| crystal | system | method | remark | initial-state chemical shift of the scandium 2p binding energy for one atom 1.5 Å from the centre of the defect, referenced to the perfect lattice [eV] | mean Sc 2p BE shift vs. defect-free bulk in the initial-state approximation (2 atoms 2.8 Å from the defect centre, lower-valued of 2 groups at this distance) [eV] | initial-state ΔE_B(Sc 2p) w.r.t. perfect crystal (avg. of 2 atoms at r = 2.8 Å from defect center, higher-valued of 2 site types at this r) [eV] | mean initial-state Sc 2p binding energy shift of 2 atoms at 3.5 Å from the defect centre, relative to the pristine crystal [eV] |
|---|---|---|---|---|---|---|---|
| cubic scandium sesquioxide | (V_{O}–V_{O}) defect complex, q = 0 | DFT (r2SCAN) | such values missed their lab check, which had only other elements | -0.29 | -0.33 | -0.15 | -0.33 |